Ti<sub>3</sub>Mo<sub>3</sub>PtAl [No. 146] was studied in PBEsol, where its elastic stiffness c33 equals 309.7 GPa, its elastic stiffness c44 equals 112.4 GPa, its Hill-averaged Poisson ratio equals 0.291, its v<sub>L</sub> (polycrystal) equals 6.110 km s⁻¹, its aggregate shear-wave velocity V<sub>S</sub> equals 3.317 km s⁻¹ and its Debye temperature from elastic constants equals 444.3 K. Within SevenNet-l3i5 (machine-learned potential), CsNa2ScP2O8 [P-3m1] is found to have a lowest Γ-point phonon frequency excluding acoustic modes (imaginary reported as negative) of -133.4 cm-1.